Computed values

At the r2SCAN level, the (203) surface of Ti2ZnAl (P4/mmm) shows an E_surf of 1.88 J m-2.
At the the study of a defect (r2SCAN+rVV10, against HSE06's band edges) level, interstitial Ni in SnGe7Te8 (R3m) shows a mid-gap defect formation energy in the most favourable chemical-potential limit of 1.18 eV and an interstitial formation energy at mid-gap (elemental reference) of 0.65 eV.
At the r2SCAN level, the (001) facet of SrRuB (P4/nmm) shows an E_surf of 0.42 J m-2.
According to r2SCAN, the (010) surface of Ti3Ta2MoB4 (Amm2) has a vacuum work function of 3.70 eV.